We ran r2SCAN on titanium tin oxide (Ti2SnO6) (space group C2/m) and found that its energy gain on self-trapping of an excess electron is 0.22 eV, its electron polaron level depth (E_CBM − ε_pol) is 0.98 eV and its Ti-centered electron polaron level depth is 0.98 eV.

When Cu2CdSnTe2S2 (space group Fmm2) is calculated with r2SCAN+rVV10, the mass density is 5.61 g/cm3, the energy relative to competing phases is 58 meV atom⁻¹ and the atomization energy per atom is 3.37 eV/atom.

We ran HSE06 on thorium molybdenum telluride (ThMo6Te8) (space group R-3) and found that its calculated energy gap is 0.8 eV.

We ran HSE06+D3 on ZnAlSbSe (space group R3m) and found that its formation enthalpy is -0.5 eV/atom.

We ran HSE06 on Na2TiAs2 (space group Ibam) and found that its calculated smallest direct band-gap energy E_g,dir is 0.83 eV.

We ran HSE06 on LiBa3SiTe4I3 (space group P6_3) and found that its calculated smallest direct band-gap energy E_g,dir is 2.71 eV, its mass density is 4.77 g/cm3 and its energy relative to competing phases is 19 meV atom⁻¹.

We ran r2SCAN on hafnium ruthenium silicide (HfRu8Si7) (space group R-3m) and found that its calculated energy gap is 0.0 eV.

We ran HSE06 on Ti6TaV7S26 (space group P-3) and found that its calculated energy gap is 0.7 eV.

We ran PBEsol on Hf4Ti2C2N3 (space group C2/m) and found that its rigidity modulus is 151 GPa and its tensile modulus is 371 GPa.

We ran HSE06+D3 on Cd5Zn(OH)S5Cl (space group P2_1/m) and found that its average volume per atom is 22 A^3/atom.

We ran r2SCAN on intermetallic LaPrNi8Ru2 (space group Pmma) (remark: 4f moments left out) and found that its magnetic moment is 0.5 μ_B/atom.

When an interstitial helium atom (He(i)) in rhodium gallium arsenide (Rh3GaAs) (space group P4/nmm) is calculated with r2SCAN, the Δμ_tot of the cell upon incorporation of a single He atom is 0.00 Bohr magnetons.

When Bi8Ge3O18 (space group P1) is calculated with r2SCAN, the average volume per atom is 15 A^3/atom.

We ran r2SCAN+rVV10 on Mg17Sb4Te11(100) surface (space group Imm2) and found that its surface energy is 0.5 J m-2.

We ran r2SCAN on cesium samarium sulfide (CsSmS2) (space group P6_3/mmc) (remark: 4f moments left out) and found that its magnetic moment is 0.0 μ_B/atom.

We ran r2SCAN on Ni3IrAs3Se5 (space group P1) and found that its largest site-resolved magnetic moment is 0.87 Bohr magnetons, its saturation magnetisation μ_0M_s is 0.00 T, its magnitude of the spin polarisation P at the Fermi energy is 0.00 % and its min(E_non-FM) − E_FM is -21 meV per magnetic atom.